Calculated properties

[HSE12s] (100) Ag₂GeS₂Se surface (Cmc2₁, orthorhombic), 11.8 Å slab: CBM depth below vacuum = 4.07 eV